HSE gives Au$_{2}$Ni (C2/m) (at 8 GPa) a theoretical E$_{g}$ of 0.00 eV.
LDA predicts that CrNb$_{4}$ (I4/m) (on the lattice of TaNb4) has a theoretical E$_{g}$ of 0.00 eV.
DSH gives Al$_{2}$BaHfO$_{6}$ (P4/mmm) a theoretical E$_{g}$ of 4.17 eV.
r²SCAN gives Y2PdPtGa4Al8 (I4/mmm) a theoretical E$_{g}$ of 0.00 eV.
GGA-PBEsol predicts that Sr3Mg2Ag2Bi4 (P-3m1) has a theoretical E$_{g}$ of 0.00 eV.
BLYP predicts that HfPtSi (P-62m) has a theoretical E$_{g}$ of 0.00 eV.
WC predicts that BiBr$_{6}$CaCs (P312) has a theoretical E$_{g}$ of 3.56 eV.
r²SCAN gives Cd$_{3}$S$_{2}$Sn$_{2}$Te$_{3}$ (R3m) a theoretical E$_{g}$ of 0.00 eV.
SOGGA gives Al$_{7}$NiRh$_{2}$Ru$_{4}$ (C2/m) (at 6 GPa) a theoretical E$_{g}$ of 0.00 eV.
HSE predicts that Cu$_{2}$Ti (Cmcm) (+1.5% uniaxial strain along [001], other dimensions held) has a theoretical E$_{g}$ of 0.00 eV.
r2SCAN+D4 gives TlGaSTe (P3m1) a theoretical E$_{g}$ of 0.00 eV.
HSE gives CGe$_{14}$Si (P3m1) a theoretical E$_{g}$ of 0.00 eV.
GGA-PBEsol gives Au$_{2}$Ba (P6/mmm) a theoretical E$_{g}$ of 0.00 eV.
Experiment gives AlN (zincblende, F-43m) at ambient pressure a band gap of 5.34 eV. GW (G0W0 from HSE06) predicts that zinc-blende aluminium nitride (at 6 GPa) has a theoretical E$_{g}$ of 5.41 eV.
optPBE-vdW gives Br3F (Cmc21) (at 2 GPa) a theoretical E$_{g}$ of 1.06 eV.
HSE06+D3(BJ) gives NbPt$_{2}$SSe$_{5}$ (P3m1) (at 2 GPa) a theoretical E$_{g}$ of 0.00 eV.
BLYP predicts that CuW$_{5}$ (P4/mmm) has a theoretical E$_{g}$ of 0.00 eV.
HSE predicts that Ge$_{3}$Hf$_{4}$Ru$_{8}$Sn (Pm-3m) has a theoretical E$_{g}$ of 0.51 eV.
HSE gives Mg$_{2}$S$_{5}$Se$_{2}$Sn$_{5}$ (R3m) (-2.4% biaxial strain in the (10-10) plane, other dimensions held) a theoretical E$_{g}$ of 0.00 eV.
PBEsol+SOC gives GeNi$_{2}$S$_{4}$ (Fd-3m) a theoretical E$_{g}$ of 0.00 eV.
HSE gives Cd$_{2}$Pb$_{3}$S$_{5}$ (I4/mmm) a theoretical E$_{g}$ of 1.17 eV.
When unstrained In2O3 (cubic, Ia-3) is measured, the band gap is 2.8 eV (direct). HSE gives diindium trioxide (In$_{2}$O$_{3}$) (Cmc2$_{1}$) (+3% biaxial strain in the (001) plane) a theoretical E$_{g}$ of 2.53 eV.
PBEsol+DMFT gives Ga$_{2}$Ni$_{2}$Sr (I4/mmm) a theoretical E$_{g}$ of 0.00 eV.
HSE predicts that CoIr (P3m1) has a theoretical E$_{g}$ of 0.00 eV.